Formula	Space group	System	Functional	Remark	Result
tetragonal Y2Ag7O2IBr7Cl	I4mm, tetragonal	-	Meep, on r2SCAN with the gap of HSE06	-	polarization extinction ratio (PER) of the wire grid at 193 nm 35.9 dB; WGP transmission T (λ = 193 nm) 29 %
orthorhombic BiWSbO6	Pca2_1, orthorhombic	gap: HSE06, wavelength: 193, period: 100, width: 30, height: 150	an index that was given by hand	with an index that was given by hand	polarization extinction ratio (PER) of the wire grid at 193 nm 45.0 dB; WGP transmission T (λ = 193 nm) 28 %; optical constant n of the film at a wavelength of 193 nm 2.25; 193 nm k value of the film 1.11
orthorhombic CaGdTiTaO7	Imma, orthorhombic	-	Meep, on r2SCAN with the gap of HSE06	-	polarization extinction ratio (PER) of the wire grid at 193 nm 36.1 dB; WGP transmission T (λ = 193 nm) 28 %
trigonal KTi2SbO6	P-3, trigonal	-	Meep, on r2SCAN with the gap of HSE06	-	polarization extinction ratio (PER) of the wire grid at 193 nm 35.9 dB; WGP transmission T (λ = 193 nm) 28 %
BaLa2Se2F4	I4/mmm	-	Meep, on r2SCAN with the gap of HSE06	-	polarization extinction ratio (PER) of the wire grid at 193 nm 30.1 dB; WGP transmission T (λ = 193 nm) 27 %
orthorhombic CdSbO2Br	Cmcm, orthorhombic	gap: HSE06, wavelength: 193, period: 100, width: 30, height: 150	Meep, on r2SCAN with the gap of HSE06	-	polarization extinction ratio (PER) of the wire grid at 193 nm 36.3 dB; WGP transmission T (λ = 193 nm) 25 %
rhombohedral CsPt2S3	R-3m, rhombohedral	gap: G0W0, wavelength: 193, period: 100, width: 30, height: 150	Meep, on r2SCAN with the gap of G0W0@r2SCAN	-	polarization extinction ratio (PER) of the wire grid at 193 nm 41.1 dB; WGP transmission T (λ = 193 nm) 29 %
tetragonal Bi2PdO4	P4/ncc, tetragonal	gap: HSE06, wavelength: 193, period: 100, width: 30, height: 150	Meep, on PBEsol with the gap of HSE06	-	polarization extinction ratio (PER) of the wire grid at 193 nm 32.6 dB; WGP transmission T (λ = 193 nm) 23 %
pyrochlore Y2Rh2O7	-	gap: HSE06, wavelength: 193, period: 100, width: 30, height: 150	Meep, on r2SCAN	-	polarization extinction ratio (PER) of the wire grid at 193 nm 19.4 dB; WGP transmission T (λ = 193 nm) 28 %
rhombohedral CdHfS3	R-3, rhombohedral	-	Meep, on r2SCAN with the gap of HSE06	-	polarization extinction ratio (PER) of the wire grid at 193 nm 37.8 dB; WGP transmission T (λ = 193 nm) 25 %
monoclinic K2BaYSe3Br	P2_1/m, monoclinic	-	Meep, on r2SCAN with the gap of HSE06	-	polarization extinction ratio (PER) of the wire grid at 193 nm 45.1 dB; WGP transmission T (λ = 193 nm) 28 %
Ca2LuTaN4	P2/c	gap: HSE06, wavelength: 193, period: 100, width: 30, height: 150	an index that was given by hand	with an index that was given by hand	polarization extinction ratio (PER) of the wire grid at 193 nm 58.0 dB; WGP transmission T (λ = 193 nm) 28 %; optical constant n of the film at a wavelength of 193 nm 2.20; 193 nm k value of the film 1.16
tetragonal bismuth tin oxide (Bi2Sn2O7)	I-42d, tetragonal	gap: HSE06, wavelength: 193, period: 100, width: 30, height: 150	Meep, on r2SCAN with the gap of HSE06	-	polarization extinction ratio (PER) of the wire grid at 193 nm 38.7 dB; WGP transmission T (λ = 193 nm) 20 %
Cu2FeGeS4	I-42m	gap: HSE06, wavelength: 193, period: 100, width: 30, height: 150	Meep, on r2SCAN+U with the gap of HSE06	-	polarization extinction ratio (PER) of the wire grid at 193 nm 36.4 dB; WGP transmission T (λ = 193 nm) 24 %
rhombohedral La3Mg2N4	R-3m, rhombohedral	gap: HSE06, wavelength: 193, period: 100, width: 30, height: 150	an index that was given by hand	with an index that was given by hand	polarization extinction ratio (PER) of the wire grid at 193 nm 45.5 dB; WGP transmission T (λ = 193 nm) 27 %; optical constant n of the film at a wavelength of 193 nm 2.24; 193 nm k value of the film 1.23
monoclinic Ga3Al7Se15	Cm, monoclinic	gap: HSE06, wavelength: 193, period: 100, width: 30, height: 150	Meep, on r2SCAN with the gap of HSE06	-	polarization extinction ratio (PER) of the wire grid at 193 nm 38.6 dB; WGP transmission T (λ = 193 nm) 27 %